First-principles data

Within HISS, LaIrGe(11-20) (P6$_{3}$/mmc) (8.5 Å film) (remark: doubtful: it includes the strain energy of another functional's geometry) is found to have a surface energy of 1.3 J/m2.